Within PET-OMat-S (machine-learned potential), GaCuTa₄ [I422, no. 97] is found to have an elastic constant C44 of 95.63 GPa, a Poisson's ratio (Hill average) of 0.290, a longitudinal speed of sound in a polycrystal of 4.669 km/s, a transverse speed of sound in a polycrystal of 2.540 km/s and an elastic Debye temperature of 330.7 K. TlHg₂LiS₄ [I4̄2m, no. 121] was studied in optB88-vdW, where its elastic constant C44 equals 19.98 GPa, its Poisson's ratio (Hill average) equals 0.362, its longitudinal speed of sound in a polycrystal equals 3.108 km/s, its transverse speed of sound in a polycrystal equals 1.445 km/s and its elastic Debye temperature equals 164.1 K. Within PET-OMat-S (machine-learned potential), AlAu₂Mg [P6₃/mmc, no. 194] is found to have an elastic constant C44 of 33.99 GPa, a Poisson's ratio (Hill average) of 0.325, a longitudinal speed of sound in a polycrystal of 3.779 km/s, a transverse speed of sound in a polycrystal of 1.926 km/s and an elastic Debye temperature of 243.8 K. Within SevenNet-l3i5 (machine-learned potential), Zr₄N₂AsSb [P6̄m2, no. 187] (remark: doubtful: it relaxed to a cell whose proportions differ from the given one's by over 8%) is found to have an elastic constant C44 of 54.73 GPa, a Poisson's ratio (Hill average) of 0.366, a longitudinal speed of sound in a polycrystal of 5.620 km/s, a transverse speed of sound in a polycrystal of 2.586 km/s and an elastic Debye temperature of 339.4 K. SnSiSe3 [R-3] was studied in MACE-MPA-0 (machine-learned potential), where its elastic constant C44 equals 18.27 GPa, its highest zone-centre vibration of the computed cell equals 280.8 cm⁻¹, its Poisson's ratio (Hill average) equals 0.356, its longitudinal speed of sound in a polycrystal equals 3.800 km/s, its transverse speed of sound in a polycrystal equals 1.796 km/s and its elastic Debye temperature equals 206.0 K. CsBrF₂ [P6₃/mmc, no. 194] was studied in DFT-LDA, where its elastic constant C44 equals -1.44 GPa. TiNiGe [P-6m2] was studied in SevenNet-0 (machine-learned potential), where its elastic constant C44 equals 84.89 GPa, its Poisson's ratio (Hill average) equals 0.324, its longitudinal speed of sound in a polycrystal equals 6.229 km/s, its transverse speed of sound in a polycrystal equals 3.177 km/s and its elastic Debye temperature equals 444.3 K. Within PET-MAD-S 1.6 (machine-learned potential), Zr₂HfC₂ [R3̄m, no. 166] is found to have an elastic constant C44 of 60.45 GPa, a Poisson's ratio (Hill average) of 0.206, a longitudinal speed of sound in a polycrystal of 5.400 km/s, a transverse speed of sound in a polycrystal of 3.285 km/s and an elastic Debye temperature of 432.7 K. GaKPH [P3m1, no. 156] was studied in PET-MAD-S 1.6 (machine-learned potential), where its elastic constant C44 equals 27.61 GPa, its Poisson's ratio (Hill average) equals 0.214, its longitudinal speed of sound in a polycrystal equals 5.166 km/s, its transverse speed of sound in a polycrystal equals 3.116 km/s and its elastic Debye temperature equals 379.4 K. Sn7Ge9 [P3m1] was studied in PET-OMAD-S (machine-learned potential), where its elastic constant C44 equals 20.38 GPa, its Poisson's ratio (Hill average) equals 0.295, its Vickers hardness (empirical estimate) equals 3.553 GPa, its longitudinal speed of sound in a polycrystal equals 3.824 km/s, its transverse speed of sound in a polycrystal equals 2.062 km/s and its elastic Debye temperature equals 226.1 K. Within PET-OMat-S (machine-learned potential), CuScLa₂ [P4mm, no. 99] is found to have an elastic constant C44 of 24.76 GPa, a Poisson's ratio (Hill average) of 0.266, a longitudinal speed of sound in a polycrystal of 3.316 km/s, a transverse speed of sound in a polycrystal of 1.873 km/s and an elastic Debye temperature of 207.6 K. Within PET-MAD-S 1.6 (machine-learned potential), BiLi₂Rb [R3̄m, no. 166] is found to have an elastic constant C44 of 4.30 GPa, a Poisson's ratio (Hill average) of 0.202, a longitudinal speed of sound in a polycrystal of 2.724 km/s, a transverse speed of sound in a polycrystal of 1.664 km/s and an elastic Debye temperature of 172.3 K.